DFT results

According to PBEsol0, FrAu3S2 (space group P-3m1) has a calculated band gap of 3.5 eV. At the PET-MAD-S 1.6+D3(BJ) (machine-learned potential) level, Ga7P2Sb5 (space group R3m, No. 160) shows a shear modulus (Hill average) of 33.91 GPa, a Young's modulus (Hill average) of 85.07 GPa, an elastic constant C11 of 106.1 GPa, an elastic constant C12 of 35.00 GPa, an elastic constant C13 of 28.49 GPa and an elastic constant C33 of 123.6 GPa. According to HSE, AgRbF6 (space group R-3m, No. 166) (pressure: 1.5 GPa) has a calculated smallest direct gap of 3.509 eV. According to r²SCAN, RuYKH6 (space group F-43m, No. 216) has an electron effective mass of 0.75 electron masses. At the r²SCAN level, ordered RbHg0.5Zn0.5F3 (space group Fm-3m, No. 225) shows a formation energy of -2.5 eV per atom. According to LDA, In3AlS6 (space group Cm) has a calculated smallest direct gap of 0.761 eV. According to r²SCAN, Ga3Sc2La (space group P4/mmm, No. 123) ((001) biaxial strain, ε = +0.8%) has a density of states within about 0.2 eV of the Fermi level of 0.461 states/eV per atom, an energy relative to the unstrained cell of 0.936 meV/atom and a mean in-plane stress, positive in tension of 0.816 GPa. At the r²SCAN level, LiS (space group P-1, No. 2) shows a calculated band gap of 2.0 eV. At the r²SCAN level, ordered Si0.5Ge0.125Sn0.375 (space group P2, No. 3) (under uniaxial strain of +1.2% in the [001] direction) shows a longest distance from Sn to its first shell of neighbours of 2.732 Å and a mean transverse strain of -0.336 %. At the HISS level, ordered InP0.2As0.4Sb0.4 (space group C2/m, No. 12) (strained +2.25% in shear between [001] and [010]) shows a calculated band gap of 0.0 eV. According to M11-L, Li2Sr2AsPO8 (space group Amm2, No. 38) has a hole mass (harmonic mean over directions) of 3.171 m_e. At the optB88-vdW level, BaPdPt2O6 (space group Cmmm) shows a density of states within about 0.2 eV of the Fermi level of 0.304 states/eV per atom.